[r²SCAN] Nb5Zn (space group P4/mmm): absorption cross section per unit volume of a small sphere in water from 400 to 700 nm = 13 μm²/μm³, absorption cross section per unit volume of a small sphere in water from 700 to 1350 nm = 3.4 μm²/μm³
[r²SCAN] Rh2GeAs (space group Pmc2_1): absorption cross section per unit volume of a small sphere in water from 400 to 700 nm = 11 μm²/μm³, absorption cross section per unit volume of a small sphere in water from 700 to 1350 nm = 3.1 μm²/μm³